Simulation summary

LaMnSi (P4/nmm, #129), no spin by r²SCAN => G 27.6 GPa, tensile modulus 72.9 GPa